DFT results

(001) FeTe surface (No. 67), outermost layer Te, subsurface 2 Fe by r²SCAN+rVV10 → E_cleav 22.5 meV/Å^2, direction-averaged surface stress (tensile positive) 0.0 N/m
(121) Sr3AsN surface (No. 62), outermost layer Sr (out of 4 Sr), subsurface 3 Sr (out of 4 Sr) and Sr by r²SCAN+rVV10 → computed surface band gap 0.08 eV
InGaZnO4 (P2/m), Ga on Zn's site next to a vacancy of Zn, an ordered alloy by HSE (remark: the host may rearrange around Ga_Zn–v_Zn(+2); a lower state of Ga_Zn–v_Zn(+2) may be missing; shallow levels aren't counted) → highest thermodynamically stable charge state 2 e
(100) Ca6In2O surface (No. 225), outermost layer Ca, subsurface 2 In by r²SCAN → E_vac − EF 2.9 eV
Cr2N (No. 162), isolated S solute atom by r²SCAN (remark: it replaces N) → solution energy E_sol at solute saturation 2.32 eV, volume change of the host lattice 13.7 Å³ per solute atom
CsP7 (Pbcm), (100) surface, ending in P over 2 P by r²SCAN+rVV10 → surface energy 0.2 J/m^2
MgTi0.125Ge0.875O3 (No. 148), randomly mixed alloy by HSE → computed electronic band gap Eg with SOC included 5.54 eV
(100) C20H26CoF8N4O10 surface (No. 2), outermost layer H, subsurface H (out of OH), C, CH, half a layer of H, N, C (out of CH2), N (out of CN), H, half a layer of C4H4, C (out of CN), 2 H (out of CH2), half a layer of H, H, 2 H, O (out of OH), 2 O and F, from the bulk band edges by r²SCAN+rVV10 → electron affinity 1.6 eV